The reaction O-H* + HfCp2Me2 → O-Hf(C5H5)Me2* + CpH (HfCp2Me2 = bis(cyclopentadienyl)dimethylhafnium) at a full inhibitor layer of butanethiol (bound by BuSH + OH* → C4H9S* + H2O; 3.3 per nm²) on a-HfO2 with a surface OH coverage of 6.7 per nm² (surface cell area 1.19 nm²) was studied in r²SCAN+rVV10 (remark: not checked against measurements; a surface atom is drawn up, over an unknown barrier; an unconfirmed saddle; one patch of a glass that a learned potential made), where its transition-state energy (relative to the separated reactants) equals 2.14 eV, its activation barrier (from the adsorbed state) equals 2.86 eV and its shift of the transition-state energy by the inhibitor (inhibited less uninhibited surface, each at its best site) equals 2.17 eV.

a shorted capacitor of wurtzite ZnO (0001) between Ir(111) electrodes (8 cation planes thick, fcc Ir strained to fit the film, abrupt single-domain model, planes counted from the interface that the polarization points away from) was studied in r²SCAN+rVV10 (remark: not checked against measurements), where its out-of-plane polar cation-anion offset in cation plane 1 equals 0.62 Å, its out-of-plane polar cation-anion offset in cation plane 2 equals 0.64 Å, its out-of-plane polar cation-anion offset in cation plane 3 equals 0.65 Å, its out-of-plane polar cation-anion offset in cation plane 4 equals 0.65 Å, its out-of-plane polar cation-anion offset in cation plane 5 equals 0.65 Å and its out-of-plane polar cation-anion offset in cation plane 6 equals 0.65 Å.

Within one-shot HSE06 on r²SCAN+rVV10 orbitals and geometries, I41/amd TiO2 (anatase) as a freestanding (001) slab 6 cation layers thick (clean film held at -2% biaxial lattice strain) (remark: not checked against measurements; one-shot gaps come out too wide in this compound; the k-mesh can miss a band edge) is found to have an electron affinity (from the bulk band edge, mean of both faces) of 3.82 eV.

the aqueous cleavage of the Si-Ge bond of Si(OSiH3)(GeH3)2-GeH3 (a cluster model of SiGe under its native oxide) by water (3 additional explicit water molecules, pure water, direct pathway without an adduct) was studied in LC-ωPBE-D3(BJ)/SMD//B3LYP-D4 (remark: this method missed its lab check; ωB97M-V's barriers for Ge and SiGe are far above those from measured etch rates), where its Gibbs energy barrier at 25 °C (largest rise from the reactants or any minimum reached first) equals 94.0 kJ/mol and its log10 of the Eyring rate per bond in s⁻¹ (25 °C, in pure water) equals -3.7.

Within r²SCAN-D4/SMD//B3LYP-D4, the aqueous oxidation of the Si-Si bond of SiH2(OH)-Si(SiH3)2GeH3 (a cluster model of SiGe) by HO2⁻ (with 3 extra water molecules treated explicitly, 1 mol L⁻¹ etchant, oxidation via a multistep mechanism) (remark: this method missed its lab check; the change with temperature is unreliable) is found to have a log10 of the Eyring rate per bond in s⁻¹ (80 °C, 1 mol/L of etchant) of 8.4.

The reaction PCl3 → PCl* + Cl* + Cl* on bare (100)-oriented Si surface reconstructed into a p(2×2) pattern of tilted dimers (surface cell area 1.18 nm²) was studied in HSE06-D3(BJ)//r²SCAN+rVV10 (remark: not checked against measurements), where its reaction energy (from the separated reactants to the adsorbed products) equals -4.00 eV.

Within r2SCAN, a Ga atom (with a share of the trapped electrons; neighbours O at 1.91, 1.92 and 1.94 Å; nearest metal Zn at 2.51 Å; 1.72 Å from the defect) at an O vacancy holding one H (charge -1; as H on metal; the missing O was bonded to 1 Ga and 2 Zn; nearest metals Zn at 1.6 Å, Ga at 1.7 Å, Zn at 2.1 Å, Zn at 2.8 Å and Zn at 3.7 Å) in amorphous InGaZnO4 of low density (5.24 g/cm³) (remark: a learned potential made the glass; it may ionize in a larger cell; metals trap two of the electrons, and in HSE06 such forms are almost never as stable as charge +1) is found to have a gain of s electrons in the atom's sphere (relative to the same atom without the defect) of 0.11.

the gas-phase dissociative electron attachment e⁻ + (CF3)2CHOH → CF3CHOH⁻ (rearranged) + CF3 (parent molecule: hexafluoroisopropanol) was studied in CCSD(T)//ωB97X-D3(BJ) (remark: not checked against measurements), where its thermochemical threshold energy at 0 K equals 1.47 eV.

gaseous FNO2 (name: nitryl fluoride) was studied in ωB97X-D3(BJ), where its N-O distance (center to ligand) equals 1.174 Å, its N-F distance equals 1.438 Å, its F-N-O angle equals 112 degrees and its O-N-O angle equals 135 degrees.

the reaction RhH* + H* → Rh* + H2* on Si-terminated MnP-type RhSi(011) (axes b < a < c) was studied in rev-vdW-DF2 (remark: this method puts whole depositions too far uphill), where its reaction energy (each species adsorbed separately) equals 0.70 eV.

Within r²SCAN + T-matrix and Boltzmann transport, a Cd substitutional on Al (CdAl) in w-AlN (direction-averaged, q = -1, n_def = 1e20 cm⁻³, carrier-phonon scattering not included) (remark: this method missed its lab check on dopants that give free carriers; the defect's scattering is probably a little low) is found to have a lattice thermal conductivity at 200 K of 178 W/(m K), a lattice thermal conductivity at 400 K of 106 W/(m K) and a lattice thermal conductivity at 600 K of 76.9 W/(m K).

Within r2SCAN, interstitial H (H_i) in zinc-blende InP (space group No. 216) (charge +1, C3v symmetry, local vibrational mode: the highest of 4 found about its light atoms, mainly a stretch of P-H) (remark: further local modes may be missing) is found to have an isotope shift of the harmonic wavenumber (D in place of the defect's H) of -667.3 cm-1 and a harmonic H/D wavenumber ratio (D in place of the defect's H) of 1.395.

acac* + N2H4* → Hacac* + NH2NH* on Ir(211) (Hacac: acetylacetone (enol), acac: acetylacetonate) was studied in harmonic transition-state theory on RPBE//rev-vdW-DF2, where its log10 of the forward rate constant in s⁻¹ (200 °C, per site at unit coverages) equals 4.4, its log10 of the forward rate constant in s⁻¹ (300 °C, per site at unit coverages) equals 6.0, its log10 of the forward rate constant in s⁻¹ (400 °C, per site at unit coverages) equals 7.1 and its log10 of the backward rate constant in s⁻¹ (300 °C, per site at unit coverages) equals 9.5.

breakdown of SiHN(CH3)2 already adsorbed on molybdenum (110) into N(CH3)2* and SiH* was studied in rev-vdW-DF2, where its N-Si distance in the transition state (breaking bond) equals 2.48 Å, its magnitude of the transition state's imaginary frequency (rigid slab) equals 106 cm-1, its net Bader charge on the adsorbate in the transition state equals -0.54 e and its zero-point correction to the forward barrier equals -0.04 eV.

An O atom (bonded to 1 Al at 1.78 Å, 1 Ga at 1.84 Å and 1 Zn at 2.03 Å; 3.4 Å from the defect's centre; 1.2 Å into the amorphous InGaZn4O7 from the interface) at an O vacancy with added NH (charge 0; at the interface) in a stack of amorphous Al2O3 film on amorphous InGaZn4O7 was studied in PBEsol ΔSCF on HSE06 geometries (remark: atoms' shifts narrowly missed their lab check; one small model of the interface; includes a wider rearrangement of the stack; atoms move off their sites), where its core-level O 1s binding-energy shift (relative to the same atom without the defect) equals -1.22 eV, its initial-state part of the O 1s shift (relative to the same atom without the defect) equals -1.39 eV and its final-state (screening) part of the O 1s shift (relative to the same atom without the defect) equals 0.17 eV.

Within r²SCAN+rVV10, tetragonal (P42/nmc) HfO2 with Nb on 6.25% of the cation sites and N on 3.12% of the anion sites (stress-free, one quasi-random Hf30Nb2O62N2 cell) is found to have a volume per cation site of 33.10 Å³.

Within r2SCAN, Cu_Si at a 90° Si-core Shockley partial on the (0001) basal plane of SiC (space group No. 186) (4H polytype, Burgers vector 1/3⟨1-100⟩, line along ⟨11-20⟩, glide plane (0001), core structure: glide set, with the double-period reconstruction, one defect per 12.3 Å of line) (remark: not checked against measurements) is found to have a transition level above the bulk valence band (+1/0, at the core) of 0.66 eV, a transition level above the bulk valence band (0/-1, at the core) of 1.30 eV, a transition level above the bulk valence band (+1/0, in the bulk) of 0.02 eV, a transition level above the bulk valence band (0/-1, in the bulk) of 0.97 eV, a transition level above the bulk valence band (-1/-2, in the bulk) of 1.63 eV and a transition level above the bulk valence band (-2/-3, in the bulk) of 2.35 eV.

A Na substitutional on Sr (NaSr) in tausonite (SrTiO3) was studied in DD-RSH-CAM (remark: this method missed its lab check), where its transition level above valence band (+1/-1) equals 1.15 eV and its transition level below conduction band (+1/-1) equals 3.12 eV.

the dissociation of gaseous TeH(SiH3)⁻ into TeH and SiH3⁻ was studied in ωB97M-V//ωB97X-D3(BJ) (remark: not checked against measurements), where its dissociation energy at 0 K equals 1.24 eV.

the gas-phase dissociation SiMe(NH2) → SiMe + NH2 was studied in ωB97M-V//ωB97X-D3(BJ) (remark: not checked against measurements), where its bond dissociation energy at 0 K equals 4.58 eV.

Within PBEsol + Boltzmann transport with a constant mean free path, Ni3P-type Ta3Ge (relaxed using the r2SCAN functional) (remark: the same calculation in r2SCAN missed its lab check) is found to have an apparent carrier density from the size of the mean Hall coefficient at 295 K of 0.610 ×10²² cm⁻³ and a Hall mobility at 295 K per nm of mean free path of 2.97 cm²/(V s).

Tricarbonyl(trimethylenemethane)ruthenium adsorbed on a full inhibitor layer of acetic acid (bound by AcOH + OH* → C2H3O2* + H2O; 5.4 per nm²), less one molecule per cell, on a-Al2O3 with a surface OH coverage of 7.2 per nm² (10 Pa gas pressure, 1.11 nm² cell) was studied in transition-state theory on ωB97M-V//r²SCAN+rVV10 (remark: not checked against measurements; one patch of a glass that a learned potential made; the reference layer relaxed to a lower form; the slab has a lower form; with estimated vibrations), where its log10 of the equilibrium fractional coverage by the intact molecule, ignoring reactions (250 °C) equals -8.3.

Within r2SCAN, diffusion of the Ni vacancy along the Σ7 (321)[-111] symmetric tilt grain boundary in CsCl-type NiAl (remark: not checked against measurements) is found to have a segregation energy from the same defect in bulk NiAl (negative if bound) of -0.09 eV.

Within optB88-vdW//r²SCAN+rVV10, the reaction O-H* + RuO4 → O-RuO3(OH)* at a full inhibitor layer of pivalic acid (bound by tBuCOOH + OH* → C5H9O2* + H2O; 2.8 per nm²) on a-SiO2 with a surface OH coverage of 4.1 per nm² (surface cell area 1.45 nm²) (remark: not checked against measurements; one patch of a glass that a learned potential made; the slab has a lower form) is found to have a transition-state energy (relative to the separated reactants) of 0.82 eV, an activation barrier (from the adsorbed state) of 1.50 eV, a shift of the transition-state energy by the inhibitor (inhibited less uninhibited surface, each at its best site) of 0.29 eV and a reaction energy (from the separated reactants to the adsorbed products) of 0.53 eV.

Within ωB97M-V//PBE0-D3(BJ), gaseous Ru(CO)5 is found to have a ground-state spin multiplicity of 1.

Within r²SCAN-D4//PBE0-D3(BJ), the gas-phase reaction SiH2I2 + H2O → SiH2I(OH) + HI is found to have a reaction enthalpy at 298 K of -19.2 kJ/mol.

Within HSE06 on r²SCAN geometries, an O atom (bonded to 1 In and 2 Ga; 2.98 Å from the defect) at interstitial H (charge +1; as a hydroxyl; nearest metals Zn at 2.5 Å, In at 2.5 Å, Ga at 2.5 Å, Zn at 2.6 Å and In at 2.7 Å) in amorphous In-Ga-Zn oxide (In:Ga:Zn = 1:3:2) (remark: such values missed their lab check; a learned potential made the glass) is found to have a quadrupole coupling C_Q of ¹⁷O of 5.66 MHz.

Within PBE0-D3(BJ)//ωB97X-D3(BJ), the gas-phase ion-pair formation e⁻ + SnH2(OMe) → SnH(OMe)⁺ + H⁻ + e⁻ (remark: not checked against measurements) is found to have a thermochemical threshold energy at 0 K of 9.37 eV.

Within harmonic transition-state theory on r²SCAN+rVV10//rev-vdW-DF2, Al(Me-amd)(C2H5)2(ads) → Al(C2H5)2(ads) + Me-amd(ads) on Al3Sc(111) (Al/Sc-terminated) (Me-amd: N,N'-dimethylacetamidinate) (remark: the same calculation in rev-vdW-DF2 missed its lab check on barriers) is found to have a log10 of the forward rate constant in s⁻¹ (200 °C) of 11.1, a log10 of the forward rate constant in s⁻¹ (300 °C) of 11.4, a log10 of the forward rate constant in s⁻¹ (400 °C) of 11.7, a log10 of the backward rate constant in s⁻¹ (300 °C, per site at unit coverages) of 7.7 and a log10 of the reaction probability per collision from the gas (300 °C) of 0.0.

Within a collision-limit estimate on r²SCAN-D4//PBE0-D3(BJ), the gas-phase reaction Hf(NCO)(OMe)3 → Hf(OMe)3 + NCO (remark: not checked against measurements) is found to have a log10 of an upper bound on the high-pressure rate constant in s⁻¹ (200 °C) of -35.9, a log10 of an upper bound on the high-pressure rate constant in s⁻¹ (300 °C) of -26.0 and a log10 of an upper bound on the high-pressure rate constant in s⁻¹ (400 °C) of -19.0.

Within transition-state theory on PBEsol with r²SCAN+rVV10's prefactor, a single Ru adatom on two layers of pseudomorphic Zn on Cu(111) (remark: not checked against measurements; the adatom is metastable, as it's lower once it enters or rearranges the surface; functionals disagree on its spin; the added element's arrangement is assumed) is found to have a rate per path of hopping in the easiest direction (25 °C) of 0.018 s⁻¹, a rate per path of hopping in the easiest direction (100 °C) of 14 s⁻¹, a rate per path of hopping in the easiest direction (250 °C) of 28000 s⁻¹ and a rate per path of hopping in the easiest direction (400 °C) of 1.9e+06 s⁻¹.

a Ge vacancy near the interface of SiO2 on Si0.75Ge0.25(001) strained to Si (2.1 Å into the Si0.75Ge0.25 from interface 1, at a site bonded to 1 Ge + 3 Si) was studied in TASK (remark: one site in one model; the defect moves or rebonds away from this site; includes a wider rearrangement of the stack; the same calculation in HSE06 missed its lab check), where its transition level above valence band of Si0.75Ge0.25 (0/-2) equals 0.42 eV.